According to ωB97X-D3(BJ), gaseous ZrCl3(hmds)⁺ (doublet, cation of: (bis(trimethylsilyl)amido)trichlorozirconium) has a zirconium–chlorine distance (centre to ligand) of 2.300 Å, a Zr–N interatomic distance of 2.155 Å, a smallest ∠(Cl–Zr–Cl) of 107 degrees, a widest angle at zirconium between two Zr–Cl bonds of 117 degrees, a min ∠Cl-Zr-N of 106 degrees and a largest chlorine–zirconium–nitrogen bond angle of 111 degrees.
At the ωB97X-D3(BJ) level, the ZrCl₄ + PH₃ → Zr(PH₂)Cl₃ + HCl protolysis transition state in the gas phase (singlet path) shows a length of the Zr-Cl bond being cleaved of 2.72 Å, a breaking-bond Zr-Cl MBO of 0.45, a length of the H-P bond being cleaved of 1.83 Å, a breaking-bond H-P MBO of 0.34, a d(Zr–P) of the forming bond of 2.64 Å and a MBO of the forming Zr–P bond of 0.82.